We ran HSE on a substitutional Cu impurity at the Ti site (Cu$_\text{Ti}$) in rutile TiO$_{2}$ [P4$_{2}$/mnm] (charge 0, spin 3/2, about C1 symmetry, nucleus: O with 1 Cu at 1.97 Å and 2 Ti at 2.14 to 2.17 Å, 1.97 Å from the atom with the most spin) (remark: a lower, rearranged state exists) and found that its Fermi contact hyperfine coupling a$_{iso}$ of ¹⁷O is -31.3 MHz, its electron–nuclear dipolar coupling constant T for ¹⁷O (A∥ = A$_{iso}$ + 2T) is -39.8 MHz, its ¹⁷O nuclear quadrupole coupling e²Qq/h is -13.3 MHz, its η$_{Q}$ is 0.36, its spin density integrated over the atom's Voronoi cell is 1.034 electrons and its net s-electron spin within the atom's projector augmented-wave sphere is 0.019 electrons.

When an ordered monolayer of the thiol C4H10S (R-SH → RS* + ½ H2, R = butyl) on bare Ag(111) substrate (4.63 molecules per nm², 1 per cell) is calculated with optB88-vdW on rev-vdW-DF2 geometries (remark: this kind of calculation missed its lab check; without the metal adatoms that real thiolates bind; such changes were mostly too negative; noisy by about 0.05 eV), the work function shift relative to the uncoated surface is -0.52 eV.

We ran PBEsol on rescaled r2SCAN geometries on a free-standing (010) slab, 1.08 nm thick, of PtSi (platinum silicide) [Pnma] (6 atomic layers) and found that its DOS at E$_{F}$ is 0.355 states/(eV atom).

When the reaction C2H5O* + H2O → EtOH + OH* at a full inhibitor layer of ethanol (bound by EtOH → C2H5O* + ½ H2; 5.7 per nm²) on bare Ru(0001) (1.57 nm² cell, gas at 10 Pa) is calculated with transition-state theory on optB88-vdW//r2SCAN+rVV10 (remark: r2SCAN+rVV10 missed its lab check on layers' densities and losses; a barrierless path may exist; includes a rearrangement of the surface), the activation energy for reaction out of the adsorbed state from the Arrhenius equation at 250 °C is 0.14 eV and the log10[k(250 °C)/s⁻¹] for the adsorbed precursor state reacting is 11.3.

When wz-AlN with a cation-site Y concentration of 4.17% (stress-free, one quasi-random Al46Y2N48 cell) is calculated with LDA (remark: the same calculation in r2SCAN+rVV10 missed its lab check), the k_t² is 9.0 %.

When hexafluoroacetylacetone (enol) adsorbed on bare W(110) (coverage 0.88 per nm², intact) is calculated with r2SCAN+rVV10 (remark: this method missed its lab check), the adsorbate binding energy E$_{b}$ (more negative = stronger binding) is -3.76 eV.

We ran r2SCAN+rVV10 on AlMe3 adsorbed on bare β-Si3N4(0001) (coverage 0.67 per nm², intact) (remark: not checked against measurements; counts from the monomer, though the vapour can be largely dimers; the surface is metastable, as it has a lower form; at best metastable, as a reacted form is lower in r2SCAN+rVV10) and found that its adsorbate binding energy E$_{b}$ (more negative = stronger binding) is -2.98 eV.

We ran GGA-PBEsol on perovskite LaScO3 ((001) film at -3% biaxial strain, space group P21/m, pseudocubic axes a ≤ b) (remark: the same calculation in PBEsol on the r2SCAN+rVV10 structure missed its lab check) and found that its ion-clamped dielectric constant in the a direction is 5.17, its high-frequency relative permittivity ε$_{∞}$ in the b direction is 5.01 and its optical permittivity ε$_{∞}$ along c is 5.16.